Simulation summary

crystal, system, method, remark, "log k upper limit (base 10, k in s⁻¹) at 300 °C and 100 Pa N2"
gas-phase reaction AlH2(EtCp) → AlH + EtCpH, EtCpH: 1-ethylcyclopentadiene, transition-state theory on r2SCAN-D4//PBE0-D3(BJ) with Lindemann falloff, "the same calculation in ωB97M-V missed its lab check on main-group rates; the saddle lies below the separated products; a bond opens before this saddle, over an unknown barrier", -5.1
gas-phase reaction Al(CH3)I2 → AlI2 + CH3, -, a collision-limit estimate on ωB97M(2)//PBE0-D3(BJ) with Lindemann falloff, not checked against measurements, -13.2
gas-phase reaction IrF5 → IrF4 + F, -, a collision-limit estimate on PBE0-D3(BJ) with Lindemann falloff, not checked against measurements, -0.8
the gas-phase reaction Al(CH3CH(CH2)CH3)2(CH3) → Al(CH3CH(CH2)CH3)2 + CH3, -, a collision-limit estimate on ωB97M(2)//PBE0-D3(BJ) with Lindemann falloff, not checked against measurements, -14.3
gas-phase reaction Al(acac)Cl2 → Al(CH3)Cl2 + CH3C(O)CHCO, acac: acetylacetonate, transition-state theory on ωB97M-V//PBE0-D3(BJ) with Lindemann falloff, "this method missed its lab check on main-group rates; the saddle lies below the separated products; a bond opens before this saddle, over an unknown barrier", -12.3
gas-phase reaction MoOBr2 → MoOBr + Br, -, a collision-limit estimate on ωB97M(2)//PBE0-D3(BJ) with Lindemann falloff, not checked against measurements, -20.4
gas-phase reaction CH3C(NH)NH2 → NH2CNH + CH3, -, a collision-limit estimate on ωB97M(2)//PBE0-D3(BJ) with Lindemann falloff, not checked against measurements, -16.1
gas-phase reaction Al(CH2CHCH2)I2 → AlI + CH2CHCH2I, -, transition-state theory on CCSD(T)//PBE0-D3(BJ) with Lindemann falloff, "the same calculation in ωB97M-V missed its lab check on main-group rates; the saddle lies below the separated products; a bond opens before this saddle, over an unknown barrier", -9.4
the gas-phase reaction Nb((CH3)3CN)(N(CH3)2)3 → Nb((CH3)3CN)(N(CH3)2)2 + N(CH3)2, -, a collision-limit estimate on CCSD(T)//PBE0-D3(BJ) with Lindemann falloff, not checked against measurements, -11.9
gas-phase reaction CHCCCH → CHCCC + H, -, a collision-limit estimate on ωB97M(2)//PBE0-D3(BJ) with Lindemann falloff, not checked against measurements, -33.4
the gas-phase reaction SiBr2Cl2 → SiBr2Cl + Cl, -, a collision-limit estimate on r2SCAN-D4//PBE0-D3(BJ) with Lindemann falloff, not checked against measurements, -22.3
gas-phase reaction Al(C2H5)2(EtCp) → Al(cyclo[C(CH2)CHCHCHCH])(C2H5)2 + CH3, -, a collision-limit estimate on ωB97M-V//PBE0-D3(BJ) with Lindemann falloff, not checked against measurements, -10.3
gas-phase reaction SiCl3OCH(CH3)2 → SiCl3OC(CH3)2 + H, -, a collision-limit estimate on PBE0-D3(BJ) with Lindemann falloff, not checked against measurements, -17.4
gas-phase reaction Al(CH3CH(CH2)CH3)2Cp → Al(CH3CH(CH2)CH3)(CH3CHCH2)Cp + CH3, -, a collision-limit estimate on ωB97M(2)//PBE0-D3(BJ) with Lindemann falloff, not checked against measurements, -12.2
gas-phase reaction CH2CHCCH → CH2CCCH + H, -, a collision-limit estimate on PBE0-D3(BJ) with Lindemann falloff, not checked against measurements, -18.7
gas-phase reaction cyclo[C(CH2CH3)(SiCl3)CHCHCHCH] → cyclo[C(SiCl3)CHCHCHCH] + C2H5, -, a collision-limit estimate on ωB97M(2)//PBE0-D3(BJ) with Lindemann falloff, not checked against measurements, -6.5
gas-phase reaction Al(CH3CH(CH2)CH3)2(hfac) → Al(CH3CH(CH2)CH3)2 + hfac, hfac: hexafluoroacetylacetonate, a collision-limit estimate on r2SCAN-D4//PBE0-D3(BJ) with Lindemann falloff, not checked against measurements, -30.2
the gas-phase reaction Rh(CH2CHCH2)3 → Rh(CH2CHCH2)2 + CH2CHCH2, -, a collision-limit estimate on CCSD(T)//PBE0-D3(BJ) with Lindemann falloff, not checked against measurements; the program warned about an electronic state, -2.3
gas-phase reaction BHI2 → BHI + I, -, a collision-limit estimate on CCSD(T)//PBE0-D3(BJ) with Lindemann falloff, not checked against measurements, -18.8
gas-phase reaction Rh(acac)(cod) → Rh(CH3)(cod) + CH3C(O)CHCO, "acac: acetylacetonate, cod: 1,5-cyclooctadiene", transition-state theory on r2SCAN-D4//PBE0-D3(BJ) with Lindemann falloff, "the same calculation in ωB97M-V missed its lab check on main-group rates; the saddle lies below the separated products; a bond opens before this saddle, over an unknown barrier", -6.1
gas-phase reaction Al(EtCp)Cl2 → AlHCl2 + cyclo[C(CHCH3)CHCHCHCH], -, transition-state theory on ωB97M-V//PBE0-D3(BJ) with Lindemann falloff, "this method missed its lab check on main-group rates; a bond opens before this saddle, over an unknown barrier", -5.4
the gas-phase reaction Ru(CH2CHCH2)2(cod) → RuH(CH2CHCH2)(cod) + CH2CCH2, "cod: 1,5-cyclooctadiene", transition-state theory on ωB97M(2)//ωB97M-V with Lindemann falloff, "the same calculation in ωB97M-V missed its lab check on main-group rates; the saddle lies below the separated products; a bond opens before this saddle, over an unknown barrier", -3.0
the gas-phase reaction Ni(PF3)4 → Ni(PF3)3 + PF3, -, a collision-limit estimate on CCSD(T)//PBE0-D3(BJ) with Lindemann falloff, not checked against measurements, 5.8
the gas-phase reaction WF5 → WF4 + F, -, a collision-limit estimate on CCSD(T)//PBE0-D3(BJ) with Lindemann falloff, not checked against measurements, -23.7